tetragonal ZnCu₂Cl₄ (#121) by DFT-LDA (remark: doubtful) → relative permittivity εr (electronic contribution, averaged over directions) 4.147, long-wavelength refractive index n∞ averaged over polarisation directions 2.037
tetragonal Sr₃CaS₄ (#123), under biaxial strain of -1.5% in the (100) plane by hybrid DFT (HSE06) → calculated minimum vertical band gap 3.328 eV
trigonal SiGeBi₂Se₆ (#157) by r2SCAN+D3(BJ) → orientationally averaged effective hole mass (harmonic average) 0.538 m0, highest Γ-point phonon frequency of the simulation cell 446.9 cm⁻¹, energy relative to the composition-weighted average of SiBiSe₃ and GeBiSe₃ in their P-31m forms -1.631 meV atom⁻¹
hexagonal SnCuTa (#194) by DFT (r2SCAN) → near-Fermi-level density of states (DOS, window half-width ≈ 0.2 eV) 0.792 states/eV per atom